Relaxed structures from a DFT study of one impact of a neutral 25 eV Cl atom on bare Cu(111); incident along the normal, aimed at a point 0.1 Å from the highest Cu atom, on a line that passes 0.10 Å from Cu at the top and 1.36 Å from Cu 2.1 Å below the top

They can include metastable forms, forms that only their symmetry keeps from distorting, and reference structures, such as a clean host or a free molecule. Many lattices were held, and may come from another functional. Learned potentials proposed many of the starting structures, and made any amorphous part.

A slab after an impact (155 Cu atoms), relaxed in r2SCAN with the first 31 atoms held:
155
Lattice="13.0813 5.035 0 -10.9011 8.8113 0 0 0 22.2" pbc="T T F"
Cu 0.727 1.259 2
Cu -1.453 2.518 2
Cu 2.907 2.518 2
Cu -3.634 3.776 2
Cu 0.727 3.776 2
Cu 5.087 3.776 2
Cu 9.448 3.776 2
Cu -5.814 5.035 2
Cu -1.454 5.035 2
Cu 2.907 5.035 2
Cu 7.267 5.035 2
Cu 11.628 5.035 2
Cu -3.634 6.294 2
Cu 0.727 6.294 2
Cu 5.087 6.294 2
Cu 9.448 6.294 2
Cu -5.814 7.552 2
Cu -1.454 7.552 2
Cu 2.907 7.552 2
Cu 7.267 7.553 2
Cu -7.994 8.811 2
Cu -3.634 8.811 2
Cu 0.727 8.811 2
Cu 5.087 8.811 2
Cu -5.814 10.07 2
Cu -1.453 10.07 2
Cu 2.907 10.07 2
Cu -3.634 11.329 2
Cu 0.727 11.329 2
Cu 5.087 11.329 2
Cu 2.907 12.587 2
Cu -0.732 1.258 4.082
Cu -2.916 2.512 4.087
Cu 1.45 2.516 4.083
Cu 5.822 2.521 4.082
Cu -0.725 3.781 4.083
Cu 3.635 3.78 4.082
Cu 7.991 3.783 4.083
Cu -2.907 5.029 4.084
Cu 1.459 5.036 4.082
Cu 5.81 5.036 4.088
Cu 10.177 5.035 4.086
Cu -5.08 6.297 4.083
Cu -0.734 6.297 4.081
Cu 3.635 6.303 4.089
Cu 7.993 6.294 4.095
Cu -7.26 7.544 4.083
Cu 1.452 7.545 4.082
Cu 5.821 7.549 4.101
Cu -2.907 7.553 4.078
Cu -9.442 8.812 4.081
Cu -5.092 8.813 4.08
Cu -0.722 8.816 4.08
Cu 3.638 8.81 4.089
Cu 7.986 8.814 4.095
Cu -7.264 10.076 4.081
Cu -2.905 10.064 4.079
Cu 1.461 10.064 4.082
Cu 5.813 10.061 4.091
Cu -0.733 11.326 4.08
Cu 3.636 11.329 4.085
Cu 1.457 12.578 4.081
Cu 2.185 1.258 6.156
Cu 0.001 2.519 6.158
Cu 4.359 2.52 6.158
Cu -2.189 3.779 6.165
Cu 2.183 3.786 6.158
Cu 6.543 3.78 6.163
Cu -4.365 5.03 6.168
Cu 0 5.031 6.156
Cu 4.371 5.04 6.169
Cu 8.717 5.035 6.17
Cu -6.541 6.292 6.165
Cu -2.177 6.299 6.156
Cu 2.181 6.297 6.163
Cu 6.538 6.302 6.191
Cu 10.9 6.292 6.168
Cu -8.715 7.548 6.158
Cu -4.357 7.546 6.155
Cu 4.361 7.547 6.19
Cu 8.722 7.548 6.185
Cu 0.003 7.551 6.155
Cu -10.898 8.809 6.157
Cu -6.532 8.815 6.157
Cu -2.186 8.811 6.154
Cu 2.185 8.813 6.162
Cu 6.543 8.808 6.2
Cu -4.359 10.075 6.155
Cu 0.003 10.061 6.155
Cu 4.372 10.06 6.174
Cu -2.175 11.331 6.156
Cu 2.19 11.326 6.16
Cu 0.005 12.581 6.155
Cu 0.727 1.261 8.228
Cu -1.454 2.514 8.24
Cu 2.916 2.523 8.231
Cu 0.724 3.778 8.23
Cu 5.091 3.791 8.242
Cu 9.453 3.769 8.231
Cu -1.458 5.033 8.229
Cu 2.905 5.037 8.24
Cu 11.631 5.03 8.234
Cu -3.643 6.295 8.233
Cu 0.729 6.3 8.235
Cu -1.452 7.544 8.228
Cu -5.811 7.553 8.234
Cu -7.992 8.813 8.23
Cu -3.628 8.815 8.228
Cu 0.729 8.806 8.23
Cu -5.81 10.074 8.232
Cu -1.448 10.063 8.228
Cu 2.912 10.057 8.246
Cu -3.637 11.328 8.23
Cu 0.731 11.327 8.225
Cu 5.099 11.323 8.244
Cu 2.919 12.576 8.235
Cu -3.636 3.774 8.257
Cu -5.809 5.028 8.269
Cu 7.272 5.037 8.26
Cu 5.091 6.297 8.292
Cu 9.443 6.296 8.269
Cu 2.919 7.549 8.261
Cu 7.262 7.545 8.299
Cu 5.087 8.816 8.296
Cu -0.73 1.258 10.317
Cu 1.449 2.515 10.306
Cu 5.821 2.518 10.313
Cu -0.726 3.782 10.311
Cu 3.634 3.778 10.311
Cu 7.998 3.77 10.311
Cu -2.905 5.029 10.317
Cu 1.459 5.035 10.306
Cu 10.178 5.031 10.331
Cu -5.079 6.302 10.326
Cu -0.735 6.297 10.301
Cu -7.265 7.549 10.314
Cu 1.451 7.545 10.316
Cu -2.906 7.553 10.304
Cu -9.445 8.812 10.308
Cu -5.093 8.813 10.31
Cu -0.722 8.815 10.302
Cu -7.268 10.074 10.312
Cu -2.904 10.062 10.306
Cu 1.459 10.065 10.308
Cu -0.724 11.326 10.303
Cu 3.634 11.33 10.33
Cu 1.456 12.579 10.308
Cu -2.915 2.512 10.363
Cu 5.809 5.027 10.372
Cu 3.633 6.301 10.373
Cu 7.993 6.285 10.384
Cu 5.821 7.549 10.392
Cu 3.635 8.811 10.38
Cu 7.992 8.816 10.377
Cu 5.815 10.071 10.38

A slab after an impact (155 Cu atoms), relaxed in r2SCAN with the first 31 atoms held:
155
Lattice="13.0813 5.035 0 -10.9011 8.8113 0 0 0 22.2" pbc="T T F"
Cu 0.727 1.259 2
Cu -1.453 2.518 2
Cu 2.907 2.518 2
Cu -3.634 3.776 2
Cu 0.727 3.776 2
Cu 5.087 3.776 2
Cu 9.448 3.776 2
Cu -5.814 5.035 2
Cu -1.454 5.035 2
Cu 2.907 5.035 2
Cu 7.267 5.035 2
Cu 11.628 5.035 2
Cu -3.634 6.294 2
Cu 0.727 6.294 2
Cu 5.087 6.294 2
Cu 9.448 6.294 2
Cu -5.814 7.552 2
Cu -1.454 7.552 2
Cu 2.907 7.552 2
Cu 7.267 7.553 2
Cu -7.994 8.811 2
Cu -3.634 8.811 2
Cu 0.727 8.811 2
Cu 5.087 8.811 2
Cu -5.814 10.07 2
Cu -1.453 10.07 2
Cu 2.907 10.07 2
Cu -3.634 11.329 2
Cu 0.727 11.329 2
Cu 5.087 11.329 2
Cu 2.907 12.587 2
Cu -0.732 1.263 4.087
Cu -2.909 2.518 4.085
Cu 1.45 2.515 4.087
Cu 5.821 2.519 4.082
Cu -0.724 3.782 4.087
Cu 3.632 3.775 4.082
Cu 7.991 3.782 4.082
Cu -2.904 5.028 4.085
Cu 1.458 5.035 4.082
Cu 5.807 5.031 4.082
Cu 10.178 5.036 4.086
Cu -5.081 6.298 4.082
Cu -0.733 6.296 4.082
Cu 3.634 6.3 4.081
Cu 7.995 6.295 4.081
Cu -7.263 7.546 4.082
Cu 1.451 7.545 4.081
Cu 5.82 7.549 4.081
Cu -2.907 7.552 4.081
Cu -9.445 8.813 4.083
Cu -5.093 8.812 4.083
Cu -0.723 8.816 4.082
Cu 3.633 8.811 4.08
Cu 7.989 8.817 4.082
Cu -7.267 10.073 4.083
Cu -2.906 10.063 4.081
Cu 1.455 10.068 4.081
Cu 5.811 10.065 4.081
Cu -0.734 11.33 4.083
Cu 3.632 11.331 4.083
Cu 1.453 12.585 4.083
Cu 0 0 6.162
Cu 2.176 1.257 6.162
Cu -0.004 2.518 6.173
Cu 4.354 2.515 6.159
Cu -2.185 3.777 6.17
Cu 2.178 3.782 6.162
Cu 6.541 3.773 6.158
Cu -4.362 5.031 6.159
Cu -0.001 5.03 6.162
Cu 4.365 5.033 6.158
Cu 8.716 5.035 6.16
Cu -6.544 6.295 6.158
Cu -2.176 6.297 6.16
Cu 2.177 6.294 6.157
Cu 6.537 6.298 6.157
Cu 10.904 6.302 6.172
Cu -8.721 7.549 6.158
Cu -4.357 7.545 6.159
Cu 4.356 7.546 6.157
Cu 8.724 7.549 6.16
Cu 0.001 7.552 6.157
Cu -6.536 8.813 6.159
Cu -2.187 8.811 6.158
Cu 2.18 8.815 6.157
Cu 6.541 8.811 6.157
Cu -4.361 10.07 6.158
Cu -0.001 10.065 6.158
Cu 4.365 10.064 6.158
Cu -2.176 11.331 6.159
Cu 2.178 11.328 6.159
Cu -0.002 12.593 6.161
Cu 0.723 1.262 8.249
Cu 2.904 2.517 8.235
Cu -3.631 3.772 8.243
Cu 0.715 3.778 8.25
Cu 5.085 3.778 8.233
Cu 9.448 3.777 8.235
Cu -5.808 5.027 8.233
Cu -1.453 5.031 8.242
Cu 2.901 5.029 8.233
Cu 7.272 5.033 8.235
Cu 11.63 5.041 8.246
Cu -3.638 6.292 8.234
Cu 0.728 6.299 8.234
Cu 5.086 6.29 8.233
Cu 9.444 6.301 8.244
Cu -5.813 7.548 8.233
Cu -1.453 7.544 8.233
Cu 2.911 7.549 8.232
Cu 7.261 7.546 8.234
Cu -7.998 8.81 8.234
Cu -3.629 8.812 8.233
Cu 0.72 8.81 8.232
Cu 5.085 8.813 8.233
Cu -5.813 10.064 8.233
Cu -1.455 10.07 8.233
Cu 2.904 10.062 8.233
Cu -3.64 11.326 8.234
Cu 0.728 11.332 8.234
Cu 5.09 11.326 8.233
Cu 2.91 12.584 8.235
Cu -1.454 2.515 8.282
Cu 1.449 2.513 10.332
Cu 5.82 2.516 10.311
Cu 3.632 3.772 10.31
Cu 7.991 3.776 10.315
Cu -2.905 5.025 10.318
Cu 1.458 5.033 10.319
Cu 5.807 5.028 10.312
Cu 10.176 5.033 10.317
Cu -5.084 6.292 10.311
Cu -0.733 6.295 10.315
Cu 3.634 6.297 10.31
Cu 7.99 6.288 10.315
Cu -7.263 7.543 10.31
Cu -2.908 7.548 10.31
Cu 1.451 7.544 10.31
Cu 5.818 7.546 10.312
Cu -9.447 8.811 10.315
Cu -5.093 8.809 10.31
Cu -0.724 8.813 10.31
Cu 3.632 8.807 10.31
Cu 7.989 8.812 10.314
Cu -7.267 10.069 10.31
Cu -2.907 10.06 10.312
Cu 1.454 10.065 10.31
Cu 5.81 10.061 10.311
Cu -0.735 11.326 10.311
Cu 3.632 11.328 10.309
Cu 1.452 12.581 10.313
Cu -0.731 1.262 10.37
Cu -2.919 2.51 10.369
Cu -0.724 3.784 10.367
